Calculations on PdRuZr2 (P4/mmm, no. 123) with PBEsol yield a θ_D from elastic constants of 286.9 K.
With MACE-MPA-0 (machine-learned potential), we obtain for Mo4Co2NbTa2 (C2/m, no. 12) a θ_D from elastic constants of 352.2 K.
Calculations on ordered LiAl0.5Ga0.5Te2 (I-4, no. 82) with PET-MAD-S 1.6 (machine-learned potential) yield a θ_D from elastic constants of 194.5 K.
Calculations on Ni3Pt4W2 (C2/m, no. 12) with PBEsol yield a θ_D from elastic constants of 366.5 K.
Calculations on Zn3AgRh2 (Cmmm, no. 65) with PBEsol yield a θ_D from elastic constants of 368.6 K.
Calculations on CoPdPt7 (Fmm2) with EAM (force field) yield a θ_D from elastic constants of 266.8 K.
Calculations on Ti3Ba2Se8 (C2/m, no. 12) with PBEsol yield a θ_D from elastic constants of 158.1 K.
With r2SCAN, we obtain for Pt4La (I4/mmm, no. 139) a θ_D from elastic constants of 107.9 K.
Calculations on Rh2WMg (P4/mmm, no. 123) with PBEsol yield a θ_D from elastic constants of 396.3 K.
With LDA, we obtain for PtNiTi2Ge2 (P-4m2, no. 115) a θ_D from elastic constants of 396.3 K.
With GFN1-xTB (tight binding), we obtain for ordered Ga0.5Al0.5P0.75As0.25 (Cmm2, no. 35) a θ_D from elastic constants of 375.1 K.
With MACE-MPA-0 (machine-learned potential), we obtain for ordered MnGaAl0.5In0.5 (Amm2, no. 38) a θ_D from elastic constants of 363.3 K.
Calculations on BiMoN3 (C2/c) with PET-MAD-S 1.6 (machine-learned potential) yield a θ_D from elastic constants of 283.1 K.
With EAM (force field), we obtain for Al12NiCo3Ta8 (R-3m, no. 166) (remark: doubtful: it relaxed to a cell whose proportions differ from the given one's by over 8%) a θ_D from elastic constants of 272.8 K.
With PBEsol, we obtain for Ga4Pd4La3 (Immm, no. 71) a θ_D from elastic constants of 198.5 K.
Calculations on Y6Rh5Cu (Cmmm) with PBEsol yield a θ_D from elastic constants of 266.5 K.